1. short-circuited Al(111)/wurtzite Al₀.₆₇Sc₀.₃₃N(0001)/Al(111) capacitor, 8 cation planes thick, ordered alloy with zigzag chains of the rarer cation, fcc Al strained to fit the film, abrupt single-domain model, with 1/3 F added for each outermost cation at its top interface, polarized away from the top interface, planes counted from the interface that the polarization points away from: r2SCAN+rVV10 (remark: not checked against measurements; an electrode reconstructed) cation–anion polar displacement along the film normal in cation plane 1 0.46 angstrom, cation–anion polar displacement along the film normal in cation plane 2 0.48 angstrom, cation–anion polar displacement along the film normal in cation plane 3 0.48 angstrom, cation–anion polar displacement along the film normal in cation plane 4 0.48 angstrom, cation–anion polar displacement along the film normal in cation plane 5 0.48 angstrom, cation–anion polar displacement along the film normal in cation plane 6 0.48 angstrom
2. Pt(001)/P4mm-PbTiO₃(001)/Pt(001) junction in short circuit, 17 cation planes thick, ending in TiO2, at -1% biaxial strain, fcc Pt strained to fit the film, abrupt single-domain model, planes counted from the interface that the polarization points away from: r2SCAN+rVV10 (remark: not checked against measurements) cation–anion polar displacement along the film normal in cation plane 1 0.35 angstrom, cation–anion polar displacement along the film normal in cation plane 2 0.54 angstrom, cation–anion polar displacement along the film normal in cation plane 3 0.40 angstrom, cation–anion polar displacement along the film normal in cation plane 4 0.55 angstrom, cation–anion polar displacement along the film normal in cation plane 5 0.40 angstrom, cation–anion polar displacement along the film normal in cation plane 6 0.55 angstrom
3. shorted metal-ferroelectric-metal structure of Pca2_1 HfO₂(111) with N-terminated WN(0001) as top and bottom electrodes, 6 cation planes thick, NiAs-type WN strained to fit the film, abrupt single-domain model, polarization counted from cubic fluorite, planes counted from the interface that the polarization points away from: r2SCAN+rVV10 (remark: not checked against measurements; the electrode is strained by up to 5.0%; an electrode reconstructed) cation–anion polar displacement along the film normal in cation plane 1 0.18 angstrom, cation–anion polar displacement along the film normal in cation plane 2 0.19 angstrom, cation–anion polar displacement along the film normal in cation plane 3 0.19 angstrom, cation–anion polar displacement along the film normal in cation plane 4 0.20 angstrom, cation–anion polar displacement along the film normal in cation plane 5 0.20 angstrom, cation–anion polar displacement along the film normal in cation plane 6 0.28 angstrom
4. P4mm KNbO₃(001) ferroelectric capacitor with SrO-terminated SrNbO₃(001) top and bottom electrodes in short circuit, 17 cation planes thick, ending in NbO2, cubic perovskite SrNbO3 strained to fit the film, abrupt single-domain model, planes counted from the interface that the polarization points away from: r2SCAN+rVV10 (remark: not checked against measurements) cation–anion polar displacement along the film normal in cation plane 1 0.26 angstrom, cation–anion polar displacement along the film normal in cation plane 2 0.21 angstrom, cation–anion polar displacement along the film normal in cation plane 3 0.20 angstrom, cation–anion polar displacement along the film normal in cation plane 4 0.11 angstrom, cation–anion polar displacement along the film normal in cation plane 5 0.16 angstrom, cation–anion polar displacement along the film normal in cation plane 6 0.09 angstrom
5. ferroelectric o-phase (Pca21) Hf₀.₅Zr₀.₅O₂ (111) layer between two grounded Ru (0001) contacts, 6 cation planes thick, ordered alloy, hcp Ru strained to fit the film, abrupt single-domain model, polarization counted from cubic fluorite, with 1/2 N added for each outermost cation at its top interface, polarized away from the top interface, planes counted from the interface that the polarization points away from: r2SCAN+rVV10 (remark: not checked against measurements) cation–anion polar displacement along the film normal in cation plane 1 0.17 angstrom, cation–anion polar displacement along the film normal in cation plane 2 0.16 angstrom, cation–anion polar displacement along the film normal in cation plane 3 0.17 angstrom, cation–anion polar displacement along the film normal in cation plane 4 0.17 angstrom, cation–anion polar displacement along the film normal in cation plane 5 0.16 angstrom, cation–anion polar displacement along the film normal in cation plane 6 0.21 angstrom
6. short-circuited TiN(111)/wz-Al₀.₆₇Sc₀.₃₃N(0001)/TiN(111) heterostructure with each electrode terminated by its Ti plane, 8 cation planes thick, ordered alloy with zigzag chains of the rarer cation, rock-salt TiN strained to fit the film, abrupt single-domain model, with 2/3 N added for each outermost cation at its top interface, polarized away from the top interface, planes counted from the interface that the polarization points away from: r2SCAN+rVV10 (remark: not checked against measurements; the electrode is strained by up to 5.6%; an electrode reconstructed) cation–anion polar displacement along the film normal in cation plane 1 0.50 angstrom, cation–anion polar displacement along the film normal in cation plane 2 0.50 angstrom, cation–anion polar displacement along the film normal in cation plane 3 0.51 angstrom, cation–anion polar displacement along the film normal in cation plane 4 0.51 angstrom, cation–anion polar displacement along the film normal in cation plane 5 0.50 angstrom, cation–anion polar displacement along the film normal in cation plane 6 0.50 angstrom
7. (0001)-oriented wurtzite-type Al₀.₇₅Sc₀.₂₅N between B-terminated ZrB₂(0001) electrodes at zero bias, 8 cation planes thick, ordered alloy with zigzag chains of the rarer cation, AlB2-type ZrB2 strained to fit the film, abrupt single-domain model, planes counted from the interface that the polarization points away from: r2SCAN+rVV10 (remark: not checked against measurements) cation–anion polar displacement along the film normal in cation plane 1 0.50 angstrom, cation–anion polar displacement along the film normal in cation plane 2 0.59 angstrom, cation–anion polar displacement along the film normal in cation plane 3 0.58 angstrom, cation–anion polar displacement along the film normal in cation plane 4 0.57 angstrom, cation–anion polar displacement along the film normal in cation plane 5 0.57 angstrom, cation–anion polar displacement along the film normal in cation plane 6 0.57 angstrom
8. P4mm PbTiO₃(001) ferroelectric capacitor with SrO-terminated SrRuO₃(001) top and bottom electrodes in short circuit, 17 cation planes thick, ending in TiO2, cubic perovskite SrRuO3 strained to fit the film, abrupt single-domain model, with Hf in place of all the outermost cations at its top interface, polarized away from the top interface, planes counted from the interface that the polarization points away from: r2SCAN+rVV10 (remark: not checked against measurements) cation–anion polar displacement along the film normal in cation plane 1 0.45 angstrom, cation–anion polar displacement along the film normal in cation plane 2 0.31 angstrom, cation–anion polar displacement along the film normal in cation plane 3 0.22 angstrom, cation–anion polar displacement along the film normal in cation plane 4 0.31 angstrom, cation–anion polar displacement along the film normal in cation plane 5 0.23 angstrom, cation–anion polar displacement along the film normal in cation plane 6 0.29 angstrom